First-principles data

Crystal; Space group; System; Theory; Cell volume per atom [Å^3/atom]
tetragonal IrBe2B2; I4/mmm, No. 139; no spin; DFT-r2SCAN; 8.4
tetragonal Pd2TiTe2; I-42d, No. 122; -; r²SCAN+rVV10; 23.1